SnSi4CGe4 in R3m, at 3 GPa by PBE -> computed band gap E_g 0.00 eV
Ba3SrTa2O9 in P6_3/mmc, under biaxial strain of -2.4% in the (10-10) plane, other dimensions fixed by PBEsol -> CBM effective mass 1.20 m0
titanium orthosilicate in Cmmm, +2% [001] uniaxial strain by PBE (remark: doubtful) -> average high-frequency dielectric constant 5.769
GeSiN2O in Cm, +1% [010] uniaxial strain by LDA -> computed band gap E_g 3.32 eV
Ga3Al3As5Sb in Cm by PBE+D3(BJ) -> CBM effective mass 0.07 m0
Nb2Ni12P7 in P-6 by PBE -> computed band gap on the k-point mesh, which may exceed the true gap (0 if below 0.1 eV) 0.00 eV
H2HfTeO6 in R-3 by PET-MAD-S 1.6 (machine-learned potential) (remark: without LO-TO splitting) -> highest-frequency Γ mode without LO–TO splitting 1378 cm^-1
Sc2InBN4 in R-3m by PET-OMAD-S (machine-learned potential) (remark: doubtful: the cell is unstable against strain in DFT) -> c11 -467.2 GPa, c12 976.0 GPa, c13 122.8 GPa, c33 416.2 GPa, c44 -76.68 GPa